Computed values

When Ti<sub>2</sub>Pb (space group #63) is calculated with DFT-HSE06 (remark: doubtful: it relaxed to a cell whose proportions differ from the given one's by over 8%), the volume is 18.9 A^3/atom.
We ran DFT-PBEsol on SnHfO<sub>3</sub> (space group #160) and found that its enthalpy of formation is -2.56 eV atom⁻¹.